Q: What does PBEsol ΔSCF on r2SCAN+rVV10 geometries give for an N atom (in C6H16N, which has no bond to the surface; bonded to H and 3 C; donating an H bond to O) of reacted NEt3 (turned into C6H16N (with H from the slab, with no bond to the surface)) on hydroxylated anatase TiO2(001), with 4.7 terminal OH per nm² (coverage 0.78 per nm²) (remark: not checked against measurements; the real surface's full reconstruction is left out; other products may be lower)?
A: The core-level N 1s binding-energy shift (relative to N bonded to 3 C in gaseous NEt3) is 2.92 eV.

Task: estimate the PBEsol ΔSCF on HSE06 geometries result for an N atom (bonded to 3 Si at 1.71 to 1.80 Å; 0.0 Å from the defect's centre; 3.2 Å into the amorphous Si3N4 from the interface at the Ga face (0001) of GaN) at an N dangling bond (backed by two Si) (charge -1; 3.2 Å into the amorphous Si3N4 from the interface at the Ga face (0001) of GaN) in a stack of GaN with Si3N4 films on its polar faces (remark: atoms' shifts narrowly missed their lab check; one small model of the interface; the defect has rebonded away from its first site).
Answer: ΔEB(N 1s) relative to the same atom in the defect-free system -0.88 eV, initial-state N 1s binding energy shift relative to the same atom in the defect-free structure -0.55 eV and final-state term of ΔEB(N 1s) relative to the same atom in the defect-free model -0.33 eV

Q: What does HSE06 ΔSCF on r2SCAN geometries give for Sc_Ga–Cd_Ga in gallium nitride (charge -1, atom: N with 2 Ga at 1.88 to 1.89 Å, 1 Sc at 2.01 Å and 1 Cd at 2.18 Å, 2.0 Å from the defect) (remark: such values missed their lab check)?
A: The N 1s core-level shift (CLS) referenced to the ideal bulk crystal is -1.33 eV.

Task: estimate the r2SCAN ΔSCF on r2SCAN+rVV10 geometries result for an N atom (bonded to 2 C and Zr, and to Rh of the surface; one of 3 alike) of intact adsorbed ZrCp(NMe2)3 on clean Rh(111) surface (1.01 nm⁻² coverage) (remark: not checked against measurements).
Answer: core-level N 1s binding-energy shift (relative to N bonded to 2 C and Zr in gaseous ZrCp(NMe2)3, a mean over 3 such atoms, after adding the adsorbate-free surface's work function) 1.08 eV, initial-state part of the N 1s shift (relative to N bonded to 2 C and Zr in gaseous ZrCp(NMe2)3, a mean over 3 such atoms, after adding the adsorbate-free surface's work function) 3.36 eV and final-state (screening) part of the N 1s shift (relative to N bonded to 2 C and Zr in gaseous ZrCp(NMe2)3, a mean over 3 such atoms, after adding the adsorbate-free surface's work function) -2.28 eV

Q: What does r2SCAN ΔSCF on r2SCAN+rVV10 geometries give for an N atom (bonded to 2 C and Si, and to Hf of the surface; one of 2 alike) of intact adsorbed SiH2(NEt2)2 on hydroxyl-covered monoclinic HfO2(-111) with OH densities of 2.3 nm⁻² (terminal) and 2.3 nm⁻² (bridging) (0.57 nm⁻² coverage) (remark: not checked against measurements)?
A: The N 1s XPS binding-energy shift relative to N bonded to 2 C and Si in gaseous bis(diethylamino)silane (BDEAS) is -0.71 eV, the initial-state part of the N 1s shift (relative to N bonded to 2 C and Si in gaseous SiH2(NEt2)2) is 0.63 eV and the final-state (screening) part of the N 1s shift (relative to N bonded to 2 C and Si in gaseous SiH2(NEt2)2) is -1.34 eV.

Task: estimate the r2SCAN ΔSCF on r2SCAN+rVV10 geometries result for an N atom (bonded to 2 C and Hf; N-C 1.45 Å, N-Hf 2.00 Å) of intact adsorbed HfCp(NMe2)3 on Si(100)-(2×1), with one F on each dimer atom (coverage 0.85 per nm²) (remark: not checked against measurements; partly dissociated, with a bond stretched by over 18%; at best metastable, as a reacted form is lower).
Answer: N 1s binding-energy shift relative to gas-phase HfCp(NMe2)3 (N bonded to 2 C and Hf), averaged over 3 atoms of this kind 1.10 eV, initial-state effect on the N 1s CLBE shift, referenced to N bonded to 2 C and Hf in HfCp(NMe2)3 vapor, mean over 3 such atoms 2.23 eV and screening contribution to the N 1s binding-energy shift relative to N bonded to 2 C and Hf in cyclopentadienyltris(dimethylamido)hafnium vapour, averaged over 3 such atoms -1.13 eV

Task: estimate the HSE06 ΔSCF on r2SCAN+rVV10 geometries result for an N atom (in C6H18N3Ta; bonded to 2 C and Ta; one of 3 alike) of the adsorbed product of the step O-H* + O-Ta(NMe2)4* → (O)2Ta(NMe2)3* + HNMe2 (earlier: Ta(NMe2)5 binds at O-H and loses NMe2 as HNMe2) on amorphous SiO2 with 4.1 OH groups/nm² (0.69 nm⁻² coverage) (remark: not checked against measurements; one small patch, and a learned potential made the glass; the surface is metastable, as it has a lower form; the product may have lower forms).
Answer: shift of the N 1s binding energy relative to N bonded to 2 C and Ta in gaseous Ta(NMe2)5, mean over 5 alike atoms 0.84 eV

Task: estimate the r2SCAN ΔSCF on HSE06 geometries result for an N atom (bonded to 2 Si at 1.68 to 1.71 Å and 1 Ga at 1.91 Å; 2.7 Å from the defect's centre; 1.1 Å into the amorphous Si3N4 from the interface at the metal face (0001) of Al0.25Ga0.75N) at an N dangling bond (backed by two Si and one Al) (charge -1; 1.1 Å into the amorphous Si3N4 from the interface at the metal face (0001) of Al0.25Ga0.75N) in a stack of Al0.25Ga0.75N with Si3N4 films on its polar faces (remark: atoms' shifts narrowly missed their lab check; one small model of the interface; includes this model's interface dipole).
Answer: N 1s core-level shift (CLS) from the mean binding energy inside the Al0.25Ga0.75N in the absence of the defect -1.13 eV

Q: What does r2SCAN ΔSCF give for Si_N–Hf_Si in beta-silicon nitride (charge +3, on the N site with 3 Si at 1.73 to 1.74 Å, atom: N with 4 Si at 1.85 to 1.87 Å, 4.5 Å from the defect) (remark: such values missed their lab check)?
A: The N 1s core-level shift relative to the same site in the perfect crystal is 2.90 eV, the N 1s core-level shift with respect to the site-averaged pristine bulk value is 3.00 eV, the N 1s initial-state CLS vs. the equivalent site in defect-free bulk is 3.14 eV and the final-state relaxation contribution to the N 1s BE shift from the perfect-lattice value at the same site is -0.24 eV.

Task: estimate the r2SCAN ΔSCF on r2SCAN+rVV10 geometries result for an N atom (in C6H16N2Zr; bonded to 2 C and Zr; one of 2 alike) of the adsorbed product of the step O-H* + O-Zr(NEtMe)3* → (O)2Zr(NEtMe)2* + HNEtMe (earlier: Zr(NEtMe)4 binds at O-H and loses NEtMe as HNEtMe) on amorphous InGaZnO4 with 6.9 OH groups/nm² (0.86 nm⁻² coverage) (remark: not checked against measurements; one small patch, and a learned potential made the glass; the surface is metastable, as it has a lower form; the product may have lower forms).
Answer: ΔBE(N 1s) vs. N bonded to 2 C and Zr in Zr(NEtMe)4(g) -0.44 eV, initial-state part of the N 1s shift (relative to N bonded to 2 C and Zr in gaseous Zr(NEtMe)4) 0.28 eV and final-state (screening) part of the N 1s shift (relative to N bonded to 2 C and Zr in gaseous Zr(NEtMe)4) -0.72 eV

Q: What does HSE06 ΔSCF on r2SCAN+rVV10 geometries give for an N atom (bonded to 2 C and Si, and to Zn of the surface) of intact adsorbed SiMe2(NMe2)2 on wurtzite ZnO(10-10) face after fluorination to 11.9 F atoms per nm² (0.75 nm⁻² coverage) (remark: not checked against measurements; the surface is metastable, as it has a lower form; a bond of the surface opens)?
A: The N 1s binding energy shift relative to N bonded to 2 C and one Si in gas-phase SiMe2(NMe2)2 is 2.08 eV.

Task: estimate the PBEsol ΔSCF on HSE06 geometries result for an N atom (bonded to 1 H at 1.01 Å and 3 Ga at 1.93 to 1.95 Å; bonded to the added H; 0.9 Å into the GaN from the interface at the N face (000-1) of GaN) at interstitial H (charge +1; 0.1 Å into the amorphous SiO2 from the interface at the N face (000-1) of GaN) in a stack of GaN with SiO2 films on its polar faces (remark: atoms' shifts narrowly missed their lab check; one small model of the interface).
Answer: ΔEB(N 1s) relative to the same atom in the defect-free system 0.56 eV, initial-state N 1s binding energy shift relative to the same atom in the defect-free structure 0.08 eV and final-state term of ΔEB(N 1s) relative to the same atom in the defect-free model 0.48 eV

Task: estimate the HSE06 ΔSCF result for an N atom (bonded to 3 Ga at 1.84 Å; 2.3 Å from the defect's centre; 6.4 Å into the GaN from the interface at the N face (000-1) of GaN) at a Ga vacancy (charge -3; 4.2 Å into the GaN from the interface at the N face (000-1) of GaN) in a stack of Al2O3 on GaN(0001) (remark: atoms' shifts narrowly missed their lab check; one small model of the interface; the glass has partly ordered).
Answer: ΔEB(N 1s) relative to the same atom in the defect-free system -2.49 eV

Task: estimate the r2SCAN ΔSCF on HSE06 geometries result for an N atom (bonded to 3 Si at 1.69 to 1.94 Å; 4.3 Å from the defect's centre; 1.8 Å into the amorphous Si4O5N2 from the interface) at a Si dangling bond (backed by three Si, a model of the Pb1 centre) with added O (charge -1; 0.2 Å into the Si from the interface) in a stack of Si4O5N2 on Si(001) (remark: atoms' shifts narrowly missed their lab check; one small model of the interface).
Answer: ΔEB(N 1s) relative to the same atom in the defect-free system -1.31 eV

Q: What does PBEsol ΔSCF on r2SCAN+rVV10 geometries give for an N atom (bonded to 2 C and Zr, and to Ru of the surface) of intact adsorbed ZrCp(NMe2)3 on (2×2)-O_hcp/Ru(0001) at θ_O = 0.25 (0.99 nm⁻² coverage) (remark: not checked against measurements)?
A: The core-level N 1s binding-energy shift (relative to N bonded to 2 C and Zr in gaseous ZrCp(NMe2)3, a mean over 3 such atoms, after adding the adsorbate-free surface's work function) is 0.48 eV.

Q: What does PBEsol ΔSCF on r2SCAN+rVV10 geometries give for an N atom (bonded to 2 H and N) of intact adsorbed N2H4 on bare Ge(100) p(2×2) surface with tilted dimers (0.78 nm⁻² coverage) (remark: not checked against measurements; less sure, as electrons probably drifted into a level that the hole pulls down)?
A: The N 1s core-level shift with respect to N bound to 2 H and another N in gaseous N2H4 is -0.79 eV.

Q: What does PBEsol ΔSCF on r2SCAN+rVV10 geometries give for an N atom (in C7H12HfNO; bonded to 2 C and Hf, and to Zr of the surface) of the adsorbed product of the step O-Hf(C5H5)(NMe2)2* + H2O → O-Hf(C5H5)(NMe2)(OH)* + HNMe2 (earlier: HfCp(NMe2)3 binds at O-H and loses NMe2 as HNMe2) on hydroxylated monoclinic ZrO2(-111), with 4.5 bridging OH per nm² (coverage 0.75 per nm²) (remark: not checked against measurements; the product may have lower forms)?
A: The N 1s binding-energy shift relative to gas-phase HfCp(NMe2)3 (N bonded to 2 C and Hf), averaged over 3 atoms of this kind is -0.01 eV.

Q: What does HSE06 ΔSCF give for an N atom (bonded to 4 Ga at 1.86 to 2.01 Å; 3.2 Å from the defect's centre; 4.2 Å into the GaN from the interface at the Ga face (0001) of GaN) at an N vacancy (charge +3; 4.2 Å into the GaN from the interface at the Ga face (0001) of GaN) in a stack of pseudomorphic Al0.25Ga0.75N on GaN(0001) (remark: atoms' shifts narrowly missed their lab check; one small model of the interface; the alloy is an ordered stand-in)?
A: The N 1s core-level shift (CLS) from the mean binding energy inside the GaN in the absence of the defect is 1.32 eV.

Q: What does PBEsol ΔSCF on r2SCAN+rVV10 geometries give for an N atom (in C6H18N3Ti; bonded to 2 C and Ti, and to Ta of the surface; one of 2 alike) of the adsorbed product of the step Ti(NMe2)4 → Ti(NMe2)3* + NMe2* on clean Ta(110) surface (0.81 nm⁻² coverage) (remark: not checked against measurements; the product may have lower forms)?
A: The N 1s BE shift vs. N bonded to 2 C and Ti in Ti(NMe2)4(g) (adsorbate-free surface WF added) is 0.62 eV.

Task: estimate the r2SCAN ΔSCF result for O on N's site next to interstitial H in h-BN [P63/mmc] (at the measured lattice, charge 0, atom: N with 3 B at 1.42 to 1.49 Å, 2.3 Å from the defect) (remark: such values missed their lab check).
Answer: N 1s core-level shift (CLS) referenced to the ideal bulk crystal -0.55 eV, initial-state component of the nitrogen 1s XPS chemical shift, referenced to the defect-free host -0.54 eV and ΔEB(N 1s) due to final-state effects (vs. the pristine host) -0.01 eV

Q: What does PBEsol ΔSCF on r2SCAN+rVV10 geometries give for an N atom (bonded to 2 C and Hf; one of 4 alike) of intact adsorbed Hf(NMe2)4 on AlN(10-10) with one OH on each surface Al atom and one H on each surface N atom (1.08 nm⁻² coverage) (remark: not checked against measurements; the surface is metastable, as it has a lower form; at best metastable, as a reacted form is lower)?
A: The ΔEB(N 1s) vs. N bonded to 2 C and 1 Hf in Hf(NMe2)4(g) is -1.10 eV.

Task: estimate the PBEsol ΔSCF on r2SCAN+rVV10 geometries result for an N atom (bonded to 2 C and Zr, and to Mo of the surface; one of 3 alike) of intact adsorbed ZrCp(NMe2)3 on p(2×1)-O/Mo(110) (0.5 ML, threefold hollow) (0.89 nm⁻² coverage) (remark: not checked against measurements; at best metastable, as a reacted form is lower).
Answer: core-level N 1s binding-energy shift (relative to N bonded to 2 C and Zr in gaseous ZrCp(NMe2)3, a mean over 3 such atoms, after adding the adsorbate-free surface's work function) 0.27 eV

Q: What does HSE06 ΔSCF give for an N atom (bonded to 3 Si at 1.72 to 1.74 Å; 2.5 Å from the defect's centre; 3.2 Å into the amorphous Si3N4 from the interface) at an N dangling bond (backed by two Si) with Se in place of the N (charge 0; 5.6 Å into the amorphous Si3N4 from the interface) in a stack of SiO2 film on Si3N4 (remark: atoms' shifts narrowly missed their lab check; one small model of the interface)?
A: The ΔEB(N 1s) relative to the same atom in the defect-free system is -0.50 eV.

Q: What does r2SCAN ΔSCF give for an N atom (bonded to 6 Ti at 2.13 to 2.17 Å; 3.0 Å from the defect's centre; 3.5 Å into the electrode from the electrode's outer plane that the polarization points away from) at an N vacancy (3.5 Å into the electrode from the electrode's outer plane that the polarization points towards) in a stack of orthorhombic Hf0.5Zr0.5O2 capacitor with TiN(111) electrodes and an excess of 5.6 oxygen atoms per nm² (remark: atoms' shifts narrowly missed their lab check; one small model of the interface; the oxide has a head-to-head domain wall)?
A: The ΔEB(N 1s) relative to the same atom in the defect-free system is 0.08 eV.